Computed values

According to r²SCAN, CaCo2In3 [Cmcm, No. 63] has a bare plasma frequency ωpl of 3.45 eV, a root-mean-square Fermi velocity of 4.96 ×10⁵ m/s, a bulk resistivity × electron mean free path of 22.8 ×10⁻¹⁶ Ω m², a minimum plasma frequency of 3.27 eV, a largest principal value of ωp of 3.73 eV and a ρλ product along the best axis of 19.0 ×10⁻¹⁶ Ω m².